At the PET-OMat-S (machine-learned potential) level, Al3P2As in C222 (at 1.5 GPa) shows an isotropic average of the lattice thermal conductivity tensor at 300 K of 37.68 W/m-K and a direction-averaged lattice contribution to the thermal conductivity at 300 K with every element isotopically pure of 37.68 W/m-K. At the DFT-LDA level, CuAl in P6/mmm (+2.4% uniaxial strain along [1-100], other dimensions held) (remark: doubtful) shows an E_strain of 5.617 meV atom⁻¹. At the PET-OMAD-S (machine-learned potential) level, GaMgLi2 in Fm-3m shows a lowest zone-centre optic mode frequency (negative when imaginary) of 148.9 cm⁻¹. According to HISS, VSr3O4 in P2/c has a computed energy band gap of 3.90 eV. At the r2SCAN50 level, CdLi2SiSe4 in I-4 (-1.6% uniaxial strain along [100]) shows a computed smallest direct gap of 5.890 eV. According to GGA-PBEsol, CuBa2O2F in R-3m (remark: doubtful) has a m_e* of 1.25 m₀. According to LAK, ZnMg3Se4 in P4/mmm has a volume per atom of 20.5 Å^3/atom. At the vdW-DF3-opt2 level, SnNi2Sb in P-6m2 (+2.4% biaxial strain in the (0001) plane, other dimensions held) shows a density of states within about 0.2 eV of the Fermi energy of 0.539 states/eV per atom, a Fermi-surface average of v_F of 6.165 10⁵ m/s, an E_strain of 15.46 meV atom⁻¹ and an avg. in-plane stress (+ = tension) of 5.871 GPa. According to r²SCAN, SnCd4Te5 in Immm has a ΔH_f of -0.39 eV per atom. At the GGA-PBEsol level, MoRuNiAl in F-43m shows a volume per atom of 13.3 Å^3/atom. According to r²SCAN, Ca6Se3O2 in C2/m has a volume per atom of 22.7 Å^3/atom. According to HSE, Sc4PTe4 in C2/m has a density of states within about 0.2 eV of the Fermi energy of 0.279 states/eV per atom. According to GGA-PBEsol, In2Zn2SrBa in Cm has a volume per atom of 26.9 Å^3/atom. At the DFT-LDA level, K2RbTeH in P4/mmm shows a computed energy band gap of 2.53 eV. At the BEEF-vdW level, Pt5AgTa2 in P4/mmm shows a volume per atom of 16.2 Å^3/atom. According to HSE06+D3(BJ), SnHfS2Te2 in P3m1 has an incompressibility of 40 GPa. According to r²SCAN, SnPd2Ag in P4mm has a volume per atom of 17.4 Å^3/atom. According to DFT-LDA, ZnMgCa in I4mm (on the lattice of CaMgCu) has a density of states within about 0.2 eV of the Fermi energy of 0.523 states/eV per atom and a Fermi-surface average of v_F of 5.862 10⁵ m/s. At the GGA-PBEsol level, barium hafnium sulfide in R-3c (remark: doubtful) shows a total (electronic + ionic) dielectric constant of 73.6. According to r²SCAN, VMoS2Se2 in P3m1 has a density of states within about 0.2 eV of the Fermi energy of 0.135 states/eV per atom, a spin polarisation in the vicinity of the Fermi level of -63.04 % and a maximum local spin moment of 1.042 μB. At the GGA-PBEsol level, GaAl2CuLa in I4mm (-3% biaxial strain in the (001) plane) shows a density of states within about 0.2 eV of the Fermi energy of 0.260 states/eV per atom, an E_strain of 14.11 meV atom⁻¹ and an avg. in-plane stress (+ = tension) of -4.062 GPa. According to HSE, MgLaAg2 in R-3m has a density of states within about 0.2 eV of the Fermi energy of 0.719 states/eV per atom, a Fermi-surface average of v_F of 5.595 10⁵ m/s, a Hill-averaged shear modulus G_H of 20.62 GPa, a VRH Young's modulus of 54.65 GPa, an elastic stiffness constant C11 of 88.47 GPa and an elastic stiffness constant C12 of 41.78 GPa. According to OFR2, YScCu in I4mm has a density of states within about 0.2 eV of the Fermi energy of 1.316 states/eV per atom and a Fermi-surface average of v_F of 1.860 10⁵ m/s. According to GGA-PBEsol, ZrTi4N4 in I4/m (-3% biaxial strain in the (001) plane) has an E_strain of 34.50 meV atom⁻¹ and an avg. in-plane stress (+ = tension) of -17.48 GPa.